Computed values

Within r2SCAN on r2SCAN+rVV10 geometries, the reaction Ga-O + HBr → Ga-Br + H-O of one molecule with one Ga-O bond in vitreous InGaZnO4 (representative Ga–O bond of 1.89 Å, attacked Ga 5-coordinated by O, leaving O bonded to 2 Ga, 1 Zn and 1 In at 97°, 99° and 136° to the bond) (remark: the same calculation in r2SCAN+rVV10 missed its lab check on reaction energies; a learned potential made the glass; other bonds change too; the search is unsure in glasses with a metal; the molecule falls apart with no barrier; the attacked bond doesn't fully break; includes a lasting rearrangement of the glass) is found to have a reaction energy (from the free gas and the empty glass, negative if favourable) of 1.39 eV.
Within r2SCAN on r2SCAN+rVV10 geometries, the reaction Si-CH3 + CH3OH → Si-OCH3 + CH4 of one molecule with one Si-CH3 bond in amorphous organosilicate dielectric (SiCOH) averaging 0.33 methyl groups per silicon atom (simulated as Si30C10O55H30) (one site picked for a low-lying TS, d(Si–C) = 1.84 Å, attacked Si bound to 3 O + 1 C, leaving C to 3 H + 1 Si, ∠Si–C–X = 110°, 111°, 112°) (remark: the same calculation in r2SCAN+rVV10 missed its lab check on reaction energies; the glass is a bond-switching model) is found to have a reaction energy (from the free gas and the empty glass, with the by-product removed to the gas, negative if favourable) of -1.29 eV.
Within rev-vdW-DF2, decomposition of adsorbed Al(C2H5)2Cl to adsorbed Al(C2H5)Cl and adsorbed C2H5 on Al/Ru-terminated RuAl(110) (remark: this method puts whole depositions too far uphill) is found to have a reaction energy (each species adsorbed separately) of -0.19 eV.
Within rev-vdW-DF2, the surface step ZrF4* + AlCl2* → AlCl2F* + ZrF3* at the Al-terminated (110) facet of D0_23-type ZrAl3 (remark: this method puts whole depositions too far uphill) is found to have a reaction energy (each species adsorbed separately) of 0.46 eV.
Within rev-vdW-DF2//r2SCAN+rVV10, the etch step *TaF3 + *F → TaF4(g) (the Ta is an adatom, and takes F from the terrace) on Ta(110) with a terrace F coverage of 0.8 nm⁻² (cell area 1.23 nm²) (remark: not checked against measurements; its electronic state is in doubt; the open-shell product is less sure) is found to have a reaction energy (to the separated products) of 3.11 eV.
Within rev-vdW-DF2 on r2SCAN+rVV10 geometries, the reaction Si-N + HCl → Si-Cl + H-N of one molecule with one Si-N bond in Si-rich a-SiN:H with 13 at.% H (Si52N56H16 model) (at one 1.73 Å bond picked as typical, with the attacked Si bonded to 1 H, 2 N and 1 Si, and the leaving N to 3 Si at angles of 108° and 127° to the bond) (remark: the same calculation in r2SCAN+rVV10 missed its lab check on reaction energies; the glass is a bond-switching model; the attacked bond doesn't fully break) is found to have a reaction energy (from the free gas and the empty glass, negative if favourable) of 0.87 eV.
The reaction GeH3C4H9(g) → GeH2C4H9* + H* (dissociative adsorption) at neighbouring atoms of two dimers in one row (bare Ge and bare Ge) on unpassivated, adsorbate-free Ge(001) surface, 2×1 (surface supercell of 2.56 nm²) was studied in RPBE//r2SCAN+rVV10 (remark: not checked against measurements; a state with two lone dangling bonds may have a lower, spin-polarized form), where its reaction energy (from the separated reactants to the product) equals -0.49 eV.
Within r2SCAN+rVV10//rev-vdW-DF2, the reaction Si2H6* → 2 SiH3* on Co/Si-terminated CoSi(100) precovered with 1.3 iPr-amd per nm² (1.56 nm² cell, iPr-amd: N,N'-diisopropylacetamidinate) (remark: not checked against measurements; it may split as it lands; the slab's lower magnetic state isn't used) is found to have a reaction energy (each species adsorbed separately) of -0.75 eV.